First-principles data

At the r2SCAN meta-GGA level, the (110) surface of RhNbO4 (P-421m) shows an IE (semilocal DFT) of 6.39 eV and a depth of the conduction band minimum below the vacuum level in semilocal DFT of 4.94 eV.
At the r2SCAN with independent particles and G0W0's gap level, BFMgO$_2$ (Pbca) (gap: G0W0, wavelength: 150, thickness: 500) shows a polarization anisotropy of the absorption onset of 0.21 eV, an α(150 nm) of 0.00 per μm, a maximum theoretical power conversion efficiency (PCE) of a solar absorber layer 500 nm thick of 0.0 %, an ε$_∞$ (IPA) of 2.31 and an Abbe coefficient of 148.1.
At the r2SCAN+U level, the yttrium copper ruthenium oxide YCu$_3$Ru$_4$O$_{12}$ (Im-3) shows a bulk modulus K of 240 GPa.
According to r2SCAN meta-GGA, the (001) facet of nickel palladium silicide NiPd$_3$Si$_4$ (P2$_1$/m) (spin polarisation off) has a surface energy of 1.43 J/m^2.
According to r2SCAN+U, Mn2Sb2O7 (Fd-3m) has a magnetization M of 0.00 Bohr magnetons per atom.
At the r2SCAN+DMFT at 600 K level, As$_2$Cu$_2$O$_7$ (Fdd2) (double counting: following, kelvin: 600) shows a relative DMFT spectral weight of the magnetic ions at the poorer gap edge (taken as 0 for no gap or a gap set by a wide band) of 54 %.
At the r2SCAN meta-GGA level, Au$_5$FGe$_3$ (C2/m) shows a ρ$_{calc}$ of 11.84 g/cm³, an E$_{compound}$ − E$_{competing}$ phases of 84 meV per atom, a cohesive energy of 3.57 eV/atom and a total density of states (TDOS) at E$_F$ of 0.29 per eV per atom.
At the r2SCAN meta-GGA level, ScZn2Ga (Cm) shows a volume of 16.8 A^3/atom.
According to r2SCAN meta-GGA, the (112) facet of chromium niobium oxide CrNb$_5$O$_4$ (P4/mmm) (spin polarisation off) has an E$_{vac}$ − E$_F$ of 4.13 eV.
According to r2SCAN meta-GGA, the molybdenum silicide Mo$_5$Si$_2$ (P4$_2$/mmc) has a magnetization M of 0.00 Bohr magnetons per atom.
According to r2SCAN+rVV10, Mo2S5 (Cmcm) has a ρ$_{calc}$ of 4.01 g/cm³, an E$_{compound}$ − E$_{competing}$ phases of 158 meV per atom, a cohesive energy of 4.60 eV/atom and a total density of states (TDOS) at E$_F$ of 0.16 per eV per atom.
According to r2SCAN meta-GGA, the (110) facet of samarium molybdenum manganese germanide Sm$_2$MoMn$_3$Ge$_4$ (Pm) has a surface energy of 1.00 J/m^2.